the trigonal bismuth phosphate (21-30) surface was studied in r²SCAN+rVV10, where its surface energy equals 0.75 J/m².